HSE06 gives Tl substituting for Si in SiGe11 [P3m1] (1 in 4) (remark: doubtful) a net spin magnetisation per cell of 0.001 μ_B and a maximum spin magnetic moment on a single atom of 0.000 μ_B.
PBE predicts that Sb substituting for As in Ga5P4As [I-4] (1 in 4) has an a-axis length of 8.812 Å, a c lattice constant of 5.575 Å, an average distance from the dopant site to its 4 nearest neighbors of 2.605 Å and a change in cell volume per atom of 1.187 %.
r2SCAN gives a Si-on-P substitution in orthorhombic AlB₃P₂Sb₂ [Cmm2] (site fraction 1/8) an a-axis length of 7.077 Å, a b of 7.359 Å, a c lattice constant of 5.245 Å, an average distance from the dopant site to its 4 nearest neighbors of 2.170 Å and a change in cell volume per atom of 0.189 %.
MACE-MPA-0 (machine-learned potential) gives orthorhombic NiPdPtFe₃ [Amm2] a B0 of 177 GPa.